Calculated properties

crystal & symmetry & functional & result \\
\hline
triclinic C30H28N2O14Zn3 & P-1 & r2SCAN + spin-orbit coupling & valence spin splitting 0.00 meV; valence spin splitting coefficient α 0.00 eV Å; conduction spin splitting 0.00 meV; conduction spin splitting coefficient α 0.00 eV Å \\
hexagonal Pd1 Pt1 Si1 & P-62m & r²SCAN & resistivity times mean free path along worst axis 26.9 ×10⁻¹⁶ Ω m² \\